Simulation summary

LDA run on β-HgS, substitutional Ir impurity at the Hg site (Ir_Hg), 1 in every 16 substituted (remark: doubtful) finished: M_tot per cell = 1.06 Bohr magnetons, maximum site-projected spin moment = 0.455 Bohr magnetons
HSE run on potassium copper selenide KCuSe (P6₃/mmc, no. 194), (11-20)-oriented surface, 4.1 Å thin film finished: γ_surf = 0.29 J m⁻²
LDA run on HfZrS₂Se₂ (P2₁/m, no. 11), neutral antisite Se on the Hf sublattice (Se_Hf), periodic cell with 24 atoms finished: calculated largest spacing between adjacent energy levels near the Fermi level = 0.601 eV, calculated energy of the lowest unoccupied state relative to the highest occupied state = 0.601 eV
AM05 run on LaYAsSb(11-20) surface (R3m, no. 160), 4.3 Å thin film finished: conduction band minimum below the vacuum level = 3.04 eV
GGA-PBEsol run on Sr4AgAu3Bi4 (P-43m) finished: arithmetic mean of the Voigt and Reuss shear moduli = 21.02 GPa, Hill-averaged Young's modulus = 55.29 GPa, highest phonon frequency at q = 0 for the cell used in the calculation = 138.0 1/cm, enthalpy of mixing ΔH_mix from the F-43m end members SrAuBi and SrAgBi = 1.735 meV/atom, polycrystalline Poisson's ratio ν (Hill average) = 0.315, vL (polycrystal) = 2.959 km/s
r²SCAN run on KBH₄(0 0 1) surface (P4₂/nmc, no. 137), 6.5 Å thin film finished: γ_surf = 0.14 J m⁻²
r²SCAN run on Cu4Ag3In3Sn2 (Cm) finished: average volume per atom = 19.7 Å³ per atom
GGA-PBEsol run on Y₃PtPd₂In₃ intermetallic (P-62m, no. 189), (10-10)-oriented surface, 19.7 Å thin film finished: γ_surf = 1.43 J m⁻²
HSE run on Ca₂LaSbO₆(0 0 1) surface (P2₁/c, no. 14), 4.1 Å thin film finished: conduction band minimum below the vacuum level = 1.69 eV
r²SCAN run on zirconium telluride Zr₅Te₄ (I4/m, no. 87), substitutional Ru impurity at the Zr site (Ru_Zr) (12-fold site), 1 in every 15 substituted finished: cell length a = 10.86 Å, c = 3.847 Å, avg. dopant–NN distance (12 neighbors) = 3.102 Å, change in average atomic volume = -0.916 %
SCAN run on In₃As₂Sb (Pmm2, no. 25), neutral In vacancy (V_In) (site 3 of 4), 24-atom supercell, referenced to the pure elements (remark: doubtful: it includes the strain energy of another functional's geometry) finished: ΔEf = 2.74 eV
MACE-MPA-0 (machine-learned potential) run on MnFe₂PdNi₂ intermetallic (P4mm, no. 99), (1 1 0)-oriented surface, 7.4 Å thin film finished: γ_surf = 1.88 J m⁻²
r²SCAN run on Ga₆PAs₄Sb (Cm, no. 8), neutral Ga vacancy (V_Ga) (site 1 of 6), periodic cell with 36 atoms finished: average outward displacement of the defect's nearest neighbors = -0.304 Å, maximum host-atom displacement = 0.701 Å
GGA-PBEsol run on ordered Cd₀.₅Zn₀.₅S, (110) film, approximately 10 Å in thickness, {21-30}-oriented in the parent hexagonal frame, oxygen in place of the outermost sulfur finished: conduction band minimum below the vacuum level = 4.23 eV
GGA-PBEsol run on CaPtPdGa₂ intermetallic (P4/nmm, no. 129), neutral antisite Ga on the Ca sublattice (Ga_Ca), periodic cell with 30 atoms finished: near-Fermi-level density of states (DOS, window half-width ≈ 0.4 eV) = 0.408 states/eV per atom
r²SCAN run on Cd₅ZnS₅Se (Cm, no. 8), neutral Li interstitial (Liᵢ), 36-atom supercell, referenced to the pure elements (remark: doubtful) finished: ΔEf = 0.30 eV